First-principles data

1. HfCrFeAl [F-43m], (110) surface, 8.6 Å film: MACE-MPA-0 (machine-learned potential) surface energy 1.84 J/m²
2. Rh3Sn [Pm-3m], (111) facet, 6.8 Å film: HSE06 (remark: doubtful: it includes the strain energy of another functional's geometry) surface energy 1.41 J/m²
3. MgAc2O4 [I4/mmm], oxygen-site nitrogen (NO) (next to 2 Mg), 1 in 20: HISS theoretical widest gap near the Fermi level 3.325 eV, theoretical gap between filled and empty levels 3.325 eV, net spin moment of the cell 1 μB, largest spin moment on one atom 0.693 μB
4. Zr2TiSi2 [P4/mbm], (100) surface, 13.6 Å film: HSE06 density of states within about 0.2 eV of the Fermi level 0.653 states/eV per atom
5. TiW6 [R-3]: PBEsol formation energy -0.07 eV per atom
6. MgIrGe [P4/nmm], Mn substituting for Ir, 1 in 8: PBEsol density of states within about 0.4 eV of the Fermi level 0.394 states/eV per atom, spin polarisation near the Fermi level -2.12 %, net spin moment of the cell 2.064 μB, largest spin moment on one atom 2.296 μB
7. cadmium indate [I4_1/amd], cadmium-site silver (AgCd), 1 in 4: Hartree-Fock net spin moment of the cell 1 μB
8. K2MnI6 [Fm-3m]: LDA theoretical band gap 0.00 eV